When Pb5S3Te2 [C2/m] is calculated with DFT-r2SCAN, the hole conductivity effective mass (directional harmonic mean) is 0.152 m_0.
When K₂NbF₄ [I4/mmm, #139] is calculated with PET-MAD-S 1.6 (machine-learned potential), the lowest optical-branch frequency at the BZ center (negative for an imaginary mode) is -81.86 1/cm.
We ran DFT-r2SCAN on Tl₂CdF₄ [I4/mmm, #139] and found that its calculated electronic band gap is 3.97 eV.
We ran LDA (VWN) on Au3Zn2 [C2/m] and found that its DOS within ~0.4 eV of EF is 0.247 states/eV per atom.
We ran DFT-HSE06 on Sr₂MnSeO₆ [I4/m, #87] (remark: not the ground state) and found that its calculated electronic band gap is 0.00 eV.
We ran PET-OMAD-S (machine-learned potential) on Al₅N₂As₃ [Cm, #8] and found that its Voigt–Reuss–Hill shear modulus is 51.18 GPa, its Hill Young's modulus EH is 130.9 GPa, its Voigt-Reuss-Hill Poisson ratio ν_VRH is 0.279, its speed of sound (longitudinal, polycrystalline) is 6.591 km/s, its transverse acoustic velocity vT in polycrystalline form is 3.652 km/s and its elastic-constant Debye temperature TD is 473.1 K.
We ran DFT-PBEsol on La₂Y₂Ge₂O [I4/mmm, #139] and found that its elastic stiffness constant C44 is 26.48 GPa, its Voigt-Reuss-Hill Poisson ratio ν_VRH is 0.279, its speed of sound (longitudinal, polycrystalline) is 4.690 km/s, its transverse acoustic velocity vT in polycrystalline form is 2.596 km/s and its elastic-constant Debye temperature TD is 300.2 K.
When Ca₃Mg₃N₄ [C2, #5] is calculated with DFT-PBEsol (remark: doubtful), the hole conductivity effective mass (directional harmonic mean) is 0.615 m_0.